First-principles data

InGaZnO4 (R3m), neutral oxygen vacancy (V_O) (next to 3 Ga), 28-atom supercell, elemental reference states / MACE-MPA-0 (machine-learned potential) / formation energy 4.59 eV
Heusler MnNi2Sb, (110) face, 6.3 Å thick film / DFT (PBEsol) / specific surface energy 1.27 J/m^2
Ta5As4 (I4/m) / DFT (PBEsol) / density of states within about 0.4 eV of the Fermi energy 0.361 states/eV per atom
Ga3Al3As3SbP2 (P31m), substitutional tin impurity at the gallium site (Sn_Ga), 1 of 9 replaced / PET-MAD-S 1.6 (machine-learned potential) / substitution energy 0.83 eV
AuInTe2 (R3m), substitutional silver impurity at the gold site (Ag_Au), 1 of 7 replaced / DFT (PBEsol) / lattice parameter a 4.548 Å / c 21.94 Å / average nearest-neighbor distance at the 4-coordinate dopant site 2.725 Å / relative change in mean atomic volume 0.158 %
NbVO5 (P1), neutral O vacancy (next to 1 Nb and 2 V), 28-atom cell / DFT (PBE) / average outward movement of the atoms coordinating the defect site -0.028 Å / displacement d_max of the most displaced host atom 2.566 Å
D019 WIr3 (P63/mmc), (0001) surface, 4.4 Å film / DFT (PBEsol) / work function Φ 5.32 eV
Cr3Mo3Si2 (R32) / DFT (PBE) / calculated band gap 0.00 eV